DFT results

Q: What does DFT (r2SCAN) give for trigonal Sr3Mg2Cu2As4 [P-3m1, no. 164]?
A: The formation energy per atom is -1.0 eV atom⁻¹.

Q: What does hybrid DFT (HSE06) give for tetragonal LaPt2Ge2 [I4/mmm, no. 139] (remark: doubtful: it includes the strain energy of another functional's geometry)?
A: The formation energy per atom is -1.0 eV atom⁻¹.

Q: What does DFT-PBEsol give for Ti5Se3S [Cm]?
A: The formation energy per atom is -1.2 eV atom⁻¹.

Task: estimate the DFT (r2SCAN) result for trigonal TiCuB [P-3m1, no. 164].
Answer: formation energy per atom -0.5 eV atom⁻¹

Q: What does DFT (r2SCAN) give for tetragonal Ag2O [P42/mnm, no. 136]?
A: The formation energy per atom is -0.1 eV atom⁻¹.
Experiment gives Ag2O (Pn-3m) a formation enthalpy of -31.05 kJ/mol (298.15 K).

Q: What does RPA@r²SCAN give for trigonal TiCo2Si6 [P-3m1, no. 164]?
A: The formation energy per atom is -0.3 eV atom⁻¹.

Q: What does SCAN give for hexagonal MgTa2B6 [P6/mmm, no. 191] (remark: doubtful: it includes the strain energy of another functional's geometry)?
A: The formation energy per atom is -0.6 eV atom⁻¹.

Q: What does TM give for orthorhombic WCu3 [Immm, no. 71]?
A: The formation energy per atom is 0.4 eV atom⁻¹.

Task: estimate the MACE-MPA-0 (machine-learned potential) result for YMnCoGe2 [I-4m2].
Answer: formation energy per atom -0.6 eV atom⁻¹

Task: estimate the DFT-PBEsol result for Ba2PtIrSb2 [P-6m2].
Answer: formation energy per atom -0.7 eV atom⁻¹

Q: What does SevenNet-0 (machine-learned potential) give for tetragonal UCuAs2 [P4/nmm, no. 129]?
A: The formation energy per atom is -0.5 eV atom⁻¹.

Q: What does DFT (LDA) give for tetragonal PbSi3C2Ge2 [P-4m2, no. 115] (remark: doubtful: it includes the strain energy of another functional's geometry)?
A: The formation energy per atom is 0.1 eV atom⁻¹.

Task: estimate the DFT (LDA) result for orthorhombic SrAg3 [Pmmn, no. 59].
Answer: formation energy per atom -0.2 eV atom⁻¹

Task: estimate the hybrid DFT (HSE06) result for trigonal ScNb3C2P2 [P3m1, no. 156].
Answer: formation energy per atom -1.0 eV atom⁻¹

Task: estimate the DFT-PBEsol result for monoclinic Ni4IrCu2 [C2/m, no. 12].
Answer: formation energy per atom 0.0 eV atom⁻¹

Task: estimate the r²SCAN+rVV10 result for tetragonal Ta3Ni4 [I4/mmm, no. 139].
Answer: formation energy per atom -0.3 eV atom⁻¹

Q: What does hybrid DFT (HSE06) give for tetragonal HfNi8 [I4/mmm, no. 139] (remark: doubtful: it includes the strain energy of another functional's geometry)?
A: The formation energy per atom is -0.2 eV atom⁻¹.

Q: What does hybrid DFT (HSE06) give for trigonal Cd5ZnSTe5 [P3m1, no. 156] (remark: doubtful: it includes the strain energy of another functional's geometry)?
A: The formation energy per atom is -0.6 eV atom⁻¹.

Q: What does DFT (r2SCAN) give for orthorhombic Cu2ZnTiS2Se2 [Fmm2, no. 42]?
A: The formation energy per atom is -0.8 eV atom⁻¹.

Task: estimate the PET-OMat-S (machine-learned potential) result for tetragonal Ni2PdCuIn8 [P422, no. 89].
Answer: formation energy per atom -0.2 eV atom⁻¹

Task: estimate the DFT-PBEsol result for Sr2PdI [P21/m].
Answer: formation energy per atom -1.0 eV atom⁻¹

Q: What does PET-OMat-S (machine-learned potential) give for rhombohedral ordered Sn0.4Ge0.6 [R3m, no. 160]?
A: The formation energy per atom is 0.0 eV atom⁻¹.

Q: What does r²SCAN+rVV10 give for trigonal MgCePt2P2 [P-3m1, no. 164]?
A: The formation energy per atom is -1.1 eV atom⁻¹.

Q: What does PBE+U give for CdCoRhO4 [Pnma]?
A: The formation energy per atom is -1.2 eV atom⁻¹.

Task: estimate the DFT (r2SCAN) result for orthorhombic In3BAl2Sb6 [Pmm2, no. 25].
Answer: formation energy per atom 0.0 eV atom⁻¹

Q: What does SevenNet-l3i5 (machine-learned potential) give for Ni3Ge [Fm-3m]?
A: The formation energy per atom is -0.2 eV atom⁻¹.
As measured, Ni3Ge (Pm-3m) has a formation enthalpy of -117 kJ/mol, or -0.303 eV/atom.

Q: What does DFT-PBEsol give for orthorhombic GaIn5As3Sb3 [Pmm2, no. 25]?
A: The formation energy per atom is -0.1 eV atom⁻¹.

Q: What does DFT-PBEsol give for Zr6GeP2 [P-62m]?
A: The formation energy per atom is -1.0 eV atom⁻¹.

Q: What does PET-OMat-S (machine-learned potential) give for C2HgN2Se2 [P21/c] (remark: doubtful: it includes the strain energy of another functional's geometry)?
A: The formation energy per atom is 0.3 eV atom⁻¹.

Task: estimate the PET-MAD-S 1.6 (machine-learned potential) result for hexagonal Zr6CuTe2 [P-62m, no. 189].
Answer: formation energy per atom -0.6 eV atom⁻¹

Task: estimate the SCAN result for trigonal IrAgCu2Ga4 [P3m1, no. 156] (remark: doubtful: it includes the strain energy of another functional's geometry).
Answer: formation energy per atom -0.2 eV atom⁻¹

Q: What does hybrid DFT (HSE06) give for LaScRh2Te2 [P-4m2] (remark: doubtful: it includes the strain energy of another functional's geometry)?
A: The formation energy per atom is -1.4 eV atom⁻¹.